First-principles data

According to GGA-PBEsol, AlCoCuIr (space group P3m1, no. 156) has a density of states within about 0.2 eV of the Fermi level of 0.929 states/eV per atom, a mean Fermi velocity of 2.330 10⁵ m/s, a spin polarisation near the Fermi level of -3.14 % and a largest spin moment on one atom of 1.042 μB. According to SCAN, S₂Se₄Sn₃ (space group P3m1, no. 156) has a hole mass (harmonic mean over directions) of 0.634 m_e.